First-principles data

Calculations on BaCa3Pd (Pm-3m) with r2SCAN+SOC yield a density of states within about 0.4 eV of the Fermi energy of 0.843 states/eV per atom.
Calculations on Li3PrSb2 (P-3m1) with MGGAC yield a density of states within about 0.2 eV of the Fermi energy of 1.052 states/eV per atom, an electron spin polarization in an energy window around EF of 88.26 % and a largest atomic spin magnetic moment of 2.138 μ_B.
Calculations on the point defect Se_{P} in RbCd4P2As (R-3m) (x_Se = 25%) with r2SCAN meta-GGA yield a unit cell dimension a of 4.482 Å, a unit-cell parameter c of 37.01 Å, an average distance from the impurity site to the 4 nearest atoms of 2.834 Å and a change in cell volume per atom of 2.991 %.
Calculations on La8SiSb5Bi2 (Fmmm) (pair arrangement: intermediate) with r2SCAN meta-GGA yield a density of states within about 0.4 eV of the Fermi energy of 0.418 states/eV per atom and a pair interaction energy E_int (negative values indicate attraction) of 0.027 eV.
Calculations on a slab cut parallel to the (11-20) plane of Ni2Ga2Al (~8 Å thick, indexed on the ordered crystal's axes, outermost Al replaced by Sn) with HSE06 hybrid DFT yield a work function Φ of 4.71 eV.
Calculations on the point defect Hg_{Al} in In3Ga2Al2As7 (I-4m2) (1 of 4 replaced) with HSE06 hybrid DFT yield a calculated largest Eg near the Fermi energy of 0.702 eV and a calculated electronic gap between occupied and empty levels of 0.000 eV.
With GGA-PBEsol, we obtain for the (10-10) facet of Y2Zn6Ge3 (P-62m) (d_slab = 6.5 Å) a calculated band gap of 0.00 eV.
Calculations on the (100) surface of Na2CdSnS4 (I-4) (9.7 Å film) with GGA-PBEsol yield an avg. NN distance rNN of 2.485 Å, a distance between the top and bottom atomic planes of the slab of 9.541 Å and a shortest interatomic distance of 2.346 Å.
With HSE06+D3, we obtain for the point defect C_{N} in SbN2F5 (Immm) (1 of 8 replaced) a unit cell dimension a of 4.047 Å, a b-axis lattice constant of 7.828 Å, a unit-cell parameter c of 8.862 Å, a mean distance between the dopant and the closest atom of 1.161 Å and a change in cell volume per atom of 0.342 %.
Calculations on Ta3Nb8 (C2/m) with SOGGA yield a density of states within about 0.4 eV of the Fermi energy of 1.411 states/eV per atom.
With GGA-PBEsol, we obtain for A15 Mo3Si (Pm-3n) a K0 of 268 GPa.
With r2SCAN meta-GGA, we obtain for the (10-10) surface of CsK2At3 (P-3m1) (4.5 Å film) a calculated lowest direct bandgap of 3.126 eV.
Calculations on the (11-20) facet of NiCu5 (P-3m1) (d_slab = 3.8 Å) with GGA-PBEsol (remark: doubtful) yield a density of states within about 0.2 eV of the Fermi energy of 0.540 states/eV per atom.
With SevenNet-0 (machine-learned potential), we obtain for AgGe2As3 (Cc) a K0 of 52 GPa.
Calculations on the (101) surface of Mg2Pd (I4/mcm) (8.4 Å film) with GGA-PBEsol yield a surface energy per unit area of 1.12 J/m^2.
With N12, we obtain for the (100) facet of HfZrSn (P4/nmm) (d_slab = 4.1 Å) a work function Φ of 3.47 eV.